rSCAN predicts that a 2D sheet of LiCuBr2 (space group P-4m2, No. 115) (2 monolayers) has an ionization energy of 5.7 eV.

HSE06@PBE gives the (11-20) surface of MgCd2ZnS4 (space group P3m1) (8.0 Å film) an ionization energy of 6.9 eV.